First-principles data

SCAN gives tetragonal ordered Sc<sub>0.5</sub>Ga<sub>0.5</sub>N (space group No. 99) (lattice fixed to that of ScAlN<sub>2</sub>) a calculated smallest direct gap of 0.731 eV.
HSE03+SOC gives monoclinic ZrSe<sub>2</sub>Br<sub>2</sub> (space group No. 12) a calculated smallest direct gap of 1.823 eV.
HSE06 gives triclinic Cd<sub>2</sub>Zn<sub>4</sub>SeS<sub>5</sub> (space group No. 1) (uniaxial strain ε = +3% along [001]) a calculated smallest direct gap of 2.532 eV.
PBEsol0 predicts that CsRbK2OI2 (space group I4mm) has a calculated smallest direct gap of 3.156 eV.
ωB97X predicts that monoclinic MgV<sub>2</sub>O<sub>6</sub> (space group No. 12) has a calculated smallest direct gap of 9.681 eV.
AK13 gives Cs3KAuI2Cl (space group Pm) a calculated smallest direct gap of 5.248 eV.
r2SCAN gives monoclinic CdN<sub>6</sub> (space group No. 5) a calculated smallest direct gap of 2.753 eV.
r²SCAN0 predicts that rhombohedral CdAl<sub>4</sub>As<sub>4</sub>S (space group No. 160) ((10-10) biaxial strain, ε = -1%) has a calculated smallest direct gap of 3.384 eV.
LDA predicts that stibnite Sb<sub>2</sub>S<sub>3</sub> ((001) in-plane biaxial strain of +4.5%, no out-of-plane cell relaxation) has a calculated smallest direct gap of 0.965 eV. In the lab, unstrained Sb2S3 (Pnma) shows a smallest direct gap of 1.72 eV (single crystal, optical absorption).
HSE06 gives monoclinic HgZnSeS (space group No. 9) (uniaxial strain ε = -1.2% along [010]) a calculated smallest direct gap of 1.265 eV, an energy relative to the unstrained cell of 0.720 meV/atom and a uniaxial stress, positive in tension of -0.799 GPa.
HISS predicts that double perovskite Ba<sub>2</sub>ScNbO<sub>6</sub> has a calculated smallest direct gap of 4.984 eV.
RS-DDH gives monoclinic Ac<sub>2</sub>YTl<sub>3</sub>Te<sub>6</sub> (space group No. 12) ((010) biaxial strain, ε = +2%) a calculated smallest direct gap of 2.204 eV.